Computed values

Formula & Space group & Method & Remark & Hole mass (harmonic mean over directions) [m_e] \\
\hline
tetragonal PbCaF4 & P4/mmm, no. 123 & GLLB-SC & doubtful & 2.595 \\
tetragonal Cu2MgI4 & I-42m, no. 121 & HISS & - & 0.647 \\
orthorhombic RbAgGaF5 & Pmmm, no. 47 & PBEsol+D3 & doubtful & 6.619 \\
tetragonal AlB4N5 & I-4m2, no. 119 & PBEsol & doubtful & 0.957 \\